Simulation summary

| Formula | Symmetry | System | Method | Remark | Result |
|---|---|---|---|---|---|
| Fe3 Ni2 Pd1 Pt3 | Cm | - | EAM (force field) | - | GH 44.52 GPa; Young's modulus E in the Hill approximation 123.9 GPa; Γ-point frequency of the computational cell's topmost phonon branch 253.8 1/cm; mixing energy relative to Fe3Pt4Ni2 and Fe3Pd4Ni2 in the C2/m structure 15.32 meV per atom; Poisson's ratio (Voigt–Reuss–Hill average) 0.392; isotropic aggregate VP 4.178 km/s |
| Mn1 Se1 Sn4 Te4 | I4 | - | PBEsol+DMFT | - | max. long-lived d moment (PM state) 4.806 μ_B; largest instantaneous d-electron local moment 4.827 μ_B |
| Au6Si | P4/mmm | Cu substituting for Au (site 2 of 3), 1 in 24 | DFT-PBEsol | - | density of states within about 0.4 eV of the Fermi energy 0.313 states/eV per atom |
| Fe1 La1 Sn3 | I4mm | (100) surface, 4.7 Å thick film | DFT-HSE06 | - | theoretical band gap 0.00 eV |
| Fe2 Mn1 Pt1 | I4/mmm | (100) surface, 5.4 Å thick film | DFT-HSE06 | not the ground state | work function φ 4.22 eV |
| Co2 Pt3 | Fmmm | - | DFT-PBEsol | doubtful: it relaxed to a cell whose proportions differ from the given one's by over 8% | shear sound speed (polycrystalline) 2.617 km/s; Debye temperature (elastic) 366.5 K |
| AlGa4N3As2 | P1 | - | DFT-PBEsol | - | formation energy per atom -0.37 eV per atom |
| Cs2KIrBr6 | Fm-3m | - | DFT-r2SCAN | - | cell length a 11.22 Å |
| tetragonal Rb2KInF6 | - | germanium incorporated on the indium sublattice (Ge_In), substitution level 1/4 | MACE-MPA-0 (machine-learned potential) | - | substitution energy E_sub 0.39 eV |
| Ga2 La2 Sn1 | P4/mbm | aluminum incorporated on the tin sublattice (Al_Sn), substitution level 1/6 | DFT-PBEsol | - | density of states within about 0.4 eV of the Fermi energy 0.633 states/eV per atom |
| ordered ZnSiAs0.5P1.5 | C2 | - | GW (G0W0@HSE06) | - | theoretical band gap 2.04 eV |
| VH4O2I2 | C2/m | - | AM05 | - | formation energy per atom -0.92 eV per atom |
| Al5 As6 In1 | R3 | neutral arsenic vacancy (V_As) (site 1 of 4), 24-atom cell, chemical potentials of the pure elements | DFT-PBEsol | doubtful | formation energy 4.09 eV |
| La3 S2 Se1 | P-3m1 | neutral native lanthanum interstitial (La_i), 24-atom cell, chemical potentials of the pure elements | DFT-r2SCAN | - | formation energy 5.03 eV |
| Cr3 Si4 | I4/mmm | aluminum incorporated on the silicon sublattice (Al_Si) (next to 6 Cr and 4 Si), substitution level 1/20 | DFT-PBEsol | - | density of states within about 0.4 eV of the Fermi energy 0.377 states/eV per atom |
| Ga1 Ni1 V4 | Cmmm | (010) surface, 12.4 Å thick film | WC | - | work function φ 4.70 eV |
| Co2 Mg1 Zr3 | P4/mmm | (110) surface, 6.5 Å thick film | DFT-PBEsol | - | mean nearest-neighbor separation 2.643 Å; slab thickness between the outermost nuclei 4.719 Å; shortest nearest-neighbor distance 2.502 Å |
| ordered Hf0.5Zr0.25Ti0.25N | P3m1 | - | DFT-PBEsol | - | density of states within about 0.2 eV of the Fermi energy 0.281 states/eV per atom; GH 159.8 GPa; Young's modulus E in the Hill approximation 401.2 GPa; C11 529.6 GPa; C12 151.4 GPa; C13 130.3 GPa |
| Fe1 Se2 Tl1 | C2/m | (100) surface, 10.3 Å thick film | DFT (LDA) | not the ground state; doubtful: it includes the strain energy of another functional's geometry | surface energy 0.33 J/m² |
| Al5 Co4 Ta1 | P4/mmm | - | vdW-DF-cx | doubtful: it includes the strain energy of another functional's geometry | formation energy per atom -0.54 eV per atom |
| K1 Na2 P1 | - | (110) film, approximately 8 Å thick, indexed in the unit cell of the ordered structure | DFT-PBEsol | - | ionization energy 3.10 eV |
| AsP5 | - | Te substituting for P (site 2 of 5) in a sheet, 1 in 25 | DFT-r2SCAN | - | cell length a 3.410 Å; unit cell dimension b 14.18 Å; height difference Δz between the highest and lowest atoms 3.158 Å; ⟨d⟩ from the doped site to its 3 NNs 2.594 Å; relative change in area per atom 0.874 % |
| Pt2 Se4 Te2 V1 | C2/m | - | HSE12 | - | maximum atom-resolved spin moment 1.930 μ_B |
| I6 Li2 Te1 | R-3 | sheet, 1-layer slab | r2SCAN+rVV10+SOC | - | cleavage energy 0.21 J/m² |